Calculated properties

Crystal & Case & Method & Remark & ΔE$_{seg}$ from a substitutional site in bulk RuAl (negative = attractive) [eV] \\
\hline
substitutional P on Ru sites at the RuAl(110)/TiN(111) interface (Ti-terminated TiN) & substituting for Ru 0.8 Å from the interface plane, one solute atom per 1.64 nm², matched at 13:21 surface cells, rotated by 11.3°, TiN strained by 1.7% and -1.2% & DFT (r2SCAN) & not checked against measurements; an idealized interface, with no sites tried inside the TiN; a lower, rearranged form isn't counted & -0.45 \\